Computed values

With DFT (PBEsol), we obtain for MoWN2 in #187 (m/n superlattice, m = 4, n = 4) a density of states within about 0.4 eV of the Fermi level of 0.538 states/eV per atom. Calculations on Z phase (NbCrN) with rev-vdW-DF2 yield a density of states within about 0.4 eV of the Fermi level of 0.396 states/eV per atom. Calculations on Pt2AgIn in P4/mmm with v2-sregTM yield a density of states within about 0.4 eV of the Fermi level of 0.277 states/eV per atom. When Ni3Mn (Pm-3m) is measured, the ordered moment is 3.2 μB (for Mn, ordered alloy). With optPBE-vdW, we obtain for L12 Ni3Mn in Pm-3m a density of states within about 0.4 eV of the Fermi level of 1.117 states/eV per atom, a spin polarisation near the Fermi level of 18.48 % and a largest spin moment on one atom of 3.070 μB. Calculations on HfTi2N in #36 with BEEF-vdW yield a density of states within about 0.4 eV of the Fermi level of 0.796 states/eV per atom. With r2SCAN+D3(BJ), we obtain for TaNbS4 in #156 (m/n superlattice, m = 2, n = 2) a density of states within about 0.4 eV of the Fermi level of 0.540 states/eV per atom. With DFT (PBEsol), we obtain for LaCuHgAu in Amm2 (1 + 1 superlattice) a density of states within about 0.4 eV of the Fermi level of 0.549 states/eV per atom. Calculations on Mo4Co2CuNi in #25 (m/n superlattice, m = 1, n = 1) with DFT (r2SCAN) yield a density of states within about 0.4 eV of the Fermi level of 0.782 states/eV per atom. With DFT (PBEsol), we obtain for MnIr2Co in #123 a density of states within about 0.4 eV of the Fermi level of 1.085 states/eV per atom, a spin polarisation near the Fermi level of 41.64 %, a largest spin moment on one atom of 2.408 μB, an orbital moment of the most magnetic element of 0.050 μB, a shear modulus (Hill average) of 192.8 GPa and a Young's modulus (Hill average) of 476.4 GPa. Calculations on PtAuAl in #65 (m/n superlattice, m = 1, n = 1) with DFT (PBEsol) yield a density of states within about 0.4 eV of the Fermi level of 0.305 states/eV per atom. Calculations on NbMoWAl in P4/mmm (2 + 2 superlattice) with r2SCAN+SOC yield a density of states within about 0.4 eV of the Fermi level of 0.744 states/eV per atom. With DFT (r2SCAN), we obtain for Hf2Ti2PdCu in Cmmm (1 + 1 superlattice) a density of states within about 0.4 eV of the Fermi level of 0.644 states/eV per atom. With LAK, we obtain for B27-titanium monoboride a density of states within about 0.4 eV of the Fermi level of 0.463 states/eV per atom. Calculations on PtTe in #194 with DFT (PBEsol) yield a density of states within about 0.4 eV of the Fermi level of 0.546 states/eV per atom. Calculations on SrCaAu2Bi2 in #156 (m/n superlattice, m = 1, n = 1) with DFT (r2SCAN) yield a density of states within about 0.4 eV of the Fermi level of 0.096 states/eV per atom. Calculations on FeCo2Zn in #225 with HISS yield a density of states within about 0.4 eV of the Fermi level of 0.403 states/eV per atom, a spin polarisation near the Fermi level of -48.60 % and a largest spin moment on one atom of 3.224 μB. Calculations on HfPtNi4 in #216 with DFT (r2SCAN) yield a density of states within about 0.4 eV of the Fermi level of 0.948 states/eV per atom. With TM, we obtain for WMoRuRh in #123 (m/n superlattice, m = 4, n = 4) a density of states within about 0.4 eV of the Fermi level of 0.800 states/eV per atom. With hybrid DFT (HSE06), we obtain for Ti4CrMoCo2 in #123 (m/n superlattice, m = 1, n = 1) a density of states within about 0.4 eV of the Fermi level of 0.527 states/eV per atom, a spin polarisation near the Fermi level of -11.63 % and a largest spin moment on one atom of 2.956 μB. With hybrid DFT (HSE06), we obtain for TaMnO2F4 in P4/mmm (1 + 1 superlattice) a density of states within about 0.4 eV of the Fermi level of 0.048 states/eV per atom, a spin polarisation near the Fermi level of 59.45 % and a largest spin moment on one atom of 3.761 μB. With DFT (r2SCAN), we obtain for PdAuIn3 in #13 (m/n superlattice, m = 2, n = 2) a density of states within about 0.4 eV of the Fermi level of 0.290 states/eV per atom. Calculations on LuScCu2Si2 in #187 (m/n superlattice, m = 2, n = 2) with optB88-vdW yield a density of states within about 0.4 eV of the Fermi level of 0.415 states/eV per atom. Calculations on Ag2SnAsSe2S2 in #1 (m/n superlattice, m = 1, n = 1) with MS1 yield a density of states within about 0.4 eV of the Fermi level of 0.375 states/eV per atom. Calculations on VFePt2 in #123 with DFT-LDA (remark: doubtful) yield a density of states within about 0.4 eV of the Fermi level of 0.880 states/eV per atom, a spin polarisation near the Fermi level of -60.02 %, a largest spin moment on one atom of 1.960 μB, a magnetocrystalline anisotropy (positive for an easy axis) of 0.163 meV/atom, a magnetocrystalline anisotropy per volume (positive for an easy axis) of 1.999 MJ/m³ and an orbital moment of the most magnetic element of 0.079 μB.